Within HSE06, monoclinic GeIr$_2$Se$_5$ (space group P2/m, #10) is found to have a computed least direct gap of 1.52 eV, a computed band gap with spin-orbit coupling of 1.30 eV and a computed least direct gap with spin-orbit coupling of 1.52 eV. monoclinic Cs$_2$Ce$_2$PuS$_6$ (space group C2/m, #12) was studied in HSE06, where its computed least direct gap equals 0.89 eV. triclinic C$_{11}$H$_{11}$BF$_2$O$_3$S (space group P$\bar{1}$, #2) was studied in HSE06, where its computed least direct gap equals 3.10 eV and its computed band gap with spin-orbit coupling equals 3.00 eV. Within HSE06, monoclinic EuAlTaO$_5$ (space group C2/c, #15) is found to have a computed least direct gap of 1.75 eV. weberite-type Sm$_3$TaO$_7$ (space group Cmcm, #63) was studied in HSE06 (remark: 4f levels left out), where its computed least direct gap equals 5.37 eV, its computed band gap with spin-orbit coupling equals 4.96 eV and its computed least direct gap with spin-orbit coupling equals 5.21 eV. Within HSE06, monoclinic KNaV$_2$O$_6$ (space group C2/c, #15) is found to have a computed least direct gap of 4.87 eV and a computed band gap with spin-orbit coupling of 4.87 eV. Within HSE06, tetragonal ZrSnO$_4$ (space group I4$_1$/a, #88) is found to have a computed least direct gap of 4.99 eV, a computed band gap with spin-orbit coupling of 4.99 eV and a computed least direct gap with spin-orbit coupling of 4.99 eV. Cs5TlF6 (space group C2/m) was studied in HSE06, where its computed least direct gap equals 6.30 eV, its computed band gap with spin-orbit coupling equals 5.80 eV and its computed least direct gap with spin-orbit coupling equals 5.80 eV. Within HSE06, monoclinic Mg$_2$TaPd$_3$Sb$_3$ (space group Cc, #9) is found to have a computed least direct gap of 0.85 eV, a computed band gap with spin-orbit coupling of 0.60 eV and a computed least direct gap with spin-orbit coupling of 0.83 eV. Within HSE06, monoclinic K$_3$LaNd$_2$O$_6$ (space group C2/m, #12) (remark: 4f levels left out) is found to have a computed least direct gap of 5.15 eV. Within HSE06, Rb2SnBr4 (space group Cmmm) is found to have a computed least direct gap of 3.71 eV, a computed band gap with spin-orbit coupling of 3.30 eV and a computed least direct gap with spin-orbit coupling of 3.64 eV. Li2CuSiO4 (space group I-42m) was studied in r²SCAN, where its computed least direct gap equals 1.22 eV.